DFT results

formula, case, method, remark, result
a-InGaZnO (In:Ga:Zn = 3:1:1), "Zn atom (bonded to 4 O; to 5 O without the defect; 2.28 Å from the defect) at an O vacancy (charge +2; the missing O was bonded to 2 In and 2 Zn; nearest metals In at 2.0 Å, Zn at 2.3 Å, Zn at 2.3 Å, In at 3.0 Å and Zn at 3.4 Å)", DFT (r2SCAN), such values missed their lab check; a learned potential made the glass; includes a lasting rearrangement of the glass, ⁶⁷Zn quadrupole coupling C_Q (eQV_zz/h) 21.1 MHz; quadrupole asymmetry parameter η 0.83
a-InGaZnO (In:Ga:Zn = 2:1:2), "Zn atom (bonded to 4 O; to 5 O without the defect; 3.78 Å from the defect) at interstitial H (charge -1; as a hydroxyl; nearest metals Zn at 2.5 Å, In at 2.7 Å, Ga at 2.7 Å, Ga at 2.9 Å and Ga at 3.0 Å)", DFT (r2SCAN), "such values missed their lab check; a learned potential made the glass; it may ionize in a larger cell; metals trap two of the electrons, and in HSE06 such forms are almost never as stable as charge +1; includes a lasting rearrangement of the glass", ⁶⁷Zn quadrupole coupling C_Q (eQV_zz/h) 30.4 MHz; quadrupole asymmetry parameter η 0.14
In-Zn-O in the amorphous phase (In:Zn at. ratio 1:5), "Zn atom (bonded to 4 O at 1.95 to 2.10 Å), quenched sample no. 1, free of defects", LAK on r²SCAN geometries, such values missed their lab check; a learned potential made the glass, ⁶⁷Zn quadrupole coupling C_Q (eQV_zz/h) 29.9 MHz
a-InGaZnO (In:Ga:Zn = 1:3:6), "Zn atom (bonded to 5 O at 1.97 to 2.43 Å), quenched sample no. 4, free of defects", DFT (r2SCAN), such values missed their lab check; a learned potential made the glass, ⁶⁷Zn quadrupole coupling C_Q (eQV_zz/h) 19.0 MHz; quadrupole asymmetry parameter η 0.53